Computed values

Compound; Symmetry; System; Functional; Remark; Result
gas-phase reaction e + C6F12O → CF3CF2C(O)C(CF3)2⁺ + F + 2e with rearrangement of the fragment ion; -; parent molecule: perfluoro(2-methyl-3-pentanone); B2GP-PLYP-D3(BJ)//ωB97X-D3(BJ); this method's mean absolute error is over its lab check's limit; thermodynamic threshold energy at 0 K 12.38 eV
surface reaction of acac ligands with adsorbed N2H4 to adsorbed Hacac and NH2NH on Ru(0001); -; Hacac: acetylacetone (enol), acac: acetylacetonate; RPBE//rev-vdW-DF2; not checked against measurements; energy of reaction with all species adsorbed separately -0.13 eV
amorphous Al2O3 with 7.2 OH per nm²; -; "Br atom (bonded to Si; Br-Si 2.40 Å; one of 2 alike) of intact adsorbed SiBr4, coverage 0.90 per nm²"; PBEsol ΔSCF on r2SCAN+rVV10 geometries; "its lab check passed, but had no case like this; one small patch, and a learned potential made the glass; the surface is metastable, as it has a lower form; at best metastable, as a reacted form is lower"; Br 3d5/2 core ionization energy (relative to the vacuum level of the surface with no adsorbate, calibrated using one experimental peak) 73.88 eV
wurtzite gallium nitride; P6_3mc, #186; As_N, charge +1, 1 unpaired electron; PBEsol (partly with r2SCAN force constants) + T-matrix; "not checked against measurements; the defect's scattering is probably a little low; a weak resonance can come from the cell's size; leaves out scattering by the defect's spin or reorientation; rough, as its electronic state depends on the k-points; sensitive to a small gap between the defect's levels"; ν_res for phonon scattering 3.0 THz
aluminum (Al); Fm-3m, #225; interstitial N paired with interstitial O, 108-site supercell, 3.24 Å apart, sharing no host neighbours, N beside 4 Al, O beside 4 Al; PBEsol on rescaled r2SCAN geometries; "not checked against measurements; takes r2SCAN's k-mesh correction, which is too large for this functional; the interaction reaches far, so further shells and periodic images may matter"; binding energy (positive for attraction) 0.095 eV
Si(OH)3–OSi(OH)3 + H3O⁺(aq) (Si–O acid hydrolysis, SiO2 cluster model); -; no further explicit waters, etchant at 1 mol/L, associative path; DLPNO-CCSD(T)/CBS//B3LYP-D4 plus ωB97M-V/SMD solvation; "this method missed its lab check; with so few waters the separated reactants lie too high, so the etchant seems too reactive"; "activation free energy at 25 °C (largest rise from the reactants or any earlier minimum) 91.8 kJ/mol; base-10 logarithm of the per-bond Eyring rate in s⁻¹ at 25 °C and an etchant concentration of 1 mol L⁻¹ -3.3"
methylated amorphous SiO2 (a model of SiOCH), with 2.8 Si-CH3 and 1.4 OH per nm², carrying the product of O-H* + RuCpEt(CO)2 → O-RuEt(CO)2* + CpH; -; reaction RuEt(CO)2* + H2 → RuH(CO)2* + C2H6, 1.45 nm² cell; rev-vdW-DF2//r2SCAN+rVV10; "not checked against measurements; one patch of a glass that a learned potential made; the adsorbed molecule has a nearly broken bond; the slab may have a lower form"; Ea from the adsorbed state 0.05 eV
MgO; Fm-3m; P on O's site, charge 0, spin 1/2, about D3d symmetry, nucleus: O with 6 Mg at 2.09 to 2.18 Å, 3.01 Å from the atom with the most spin, mean of 6 alike; r2SCAN on HSE06 geometries; -; "¹⁷O quadrupole coupling constant -0.50 MHz; net spin within the atom's Voronoi cell 0.044 electrons"
gas-phase ion-pair formation e⁻ + CF3C≡CH → CF2CCH⁺ + F⁻ + e⁻; -; parent molecule: 3,3,3-trifluoropropyne; CCSD(T)//ωB97X-D3(BJ); not checked against measurements; thermodynamic threshold energy at 0 K 9.87 eV
neutral Br atom interacting with a neutral Ag atom in vacuum; -; lowest electronic state found, spin-unrestricted; scalar-relativistic PBE0; unlike r2SCAN's; net number of unpaired electrons at 0.4 Å 2
a 4-atom Ti cluster on a free monolayer of MoS2, with one top S in 16 missing; -; lowest form found, unreacted with the surface; DFT-PBEsol; "the same calculation in r2SCAN+rVV10 missed its lab check; rests on an intact structure that is metastable against reacting with the surface; the flat form isn't level"; "energy per atom relative to the bulk metal 1.01 eV; Eb/n relative to isolated gas-phase atoms (positive = bound) 4.82 eV"
ordered In0.125Al0.875N; Cm, #8; As_i, an ordered alloy; DFT-r2SCAN; the guest may have taken a host atom's site; nearest-neighbour As–N distance, charge state +5 1.79 Å
O-deficient, Nd-doped monoclinic ZrO2 (P21/c), 6.25% of cation sites holding Nd and 1.56% of O sites empty for charge neutrality; -; stress-free, one quasi-random Zr30Nd2O63 cell; DFT-PBEsol; not checked against measurements; direction-averaged optical permittivity 5.25
the reaction cyclo[CH2CH2CH2CH2CH2CH2]* → cyclo[CH2CH2CH2CH2CH2CH]* + H* on Si-terminated tetragonal MoSi2(112); -; -; RPBE//rev-vdW-DF2; -; apparent activation barrier, referenced to the gas-phase reactant 1.68 eV
the gas-phase dissociation CoH(CO)2 → Co(CO)2 + H; -; -; B2GP-PLYP-D3(BJ)//ωB97X-D3(BJ); "not checked against measurements; the double hybrid and the other functionals disagree; spin-contaminated"; dissociation energy at 0 K 1.24 eV
amorphous Si3N4 with surface densities of 4.3 NH2 and 4.3 NH per nm²; -; reaction N-H* + APTES → N-Si(OEt)2(C3H8N)* + EtOH (APTES = (3-aminopropyl)triethoxysilane), 1.16 nm² cell; rev-vdW-DF2//r2SCAN+rVV10; "not checked against measurements; its edge-sharing tetrahedra may be unusually reactive; one patch of a glass that a learned potential made; the slab has a lower form"; "E(adsorbed products) − E(separated reactants) -0.45 eV; net reaction energy with reactants and products at infinite separation 0.15 eV; annealed-surface reaction energy, separated reactants to separated products -0.11 eV; energy of desorption of the volatile product 0.60 eV"